[PBEsol] orthorhombic Ti4Ru3Cu [Pmmm]: D(E) averaged from about 0.4 eV below to about 0.4 eV above EF = 0.611 states/eV per atom
[HSE06] orthorhombic RhFeBi2O8 [Cmmm]: highest spin magnetic moment among all atomic sites = 4.222 μ_B
[PBEsol] Y6FeBi2 [P-62m]: volume = 26.9 Å³ per atom
[r²SCAN+SOC] MoRhNi2 [P4/mmm]: magnetization M = 0.25 μB/atom
[optB86b-vdW] Ta8N [P42/mnm] (remark: doubtful: it includes the strain energy of another functional's geometry): ΔHf = -0.33 eV/atom
[r2SCAN] V6C3B [R3], on the lattice of V6C3N: computed band gap = 0.00 eV
[PBEsol] tetragonal ordered In0.4Ga0.2Al0.4As [I-4m2]: C13 = 49.30 GPa, C33 = 94.05 GPa, C44 = 43.10 GPa, ν_VRH = 0.277, HV (empirical estimate) = 5.093 GPa, isotropic aggregate VP = 4.748 km/s
[PBEsol] tetragonal La3Ni2N6 [I4/mmm], at 1.5 GPa (remark: doubtful: the average over energy may be far from the value at the Fermi level itself, and can even change the other way): D(E) averaged from about 0.4 eV below to about 0.4 eV above EF = 0.660 states/eV per atom
[PET-OMat-S (machine-learned potential)] hexagonal ZnPd2In [P63/mmc]: volume = 18.0 Å³ per atom
[PET-OMat-S (machine-learned potential)] rhombohedral Sc4Ag2LiAl [R-3m]: C44 = 23.81 GPa, ν_VRH = 0.313, isotropic aggregate VP = 4.813 km/s, vt (polycrystal) = 2.510 km/s, θD from elastic constants = 306.5 K
[PBEsol] tetragonal TiFe2Ga [P4/mmm]: lowest optical phonon frequency at Γ (imaginary shown as negative) = 172.9 1/cm
[r2SCAN] hexagonal MgZr3C2 [P63/mmc]: cell parameter a = 3.344 Å, c-axis length = 21.30 Å, crystallographic density Dx = 5.184 g/cc, average distance from each atom to its closest neighbor = 2.458 Å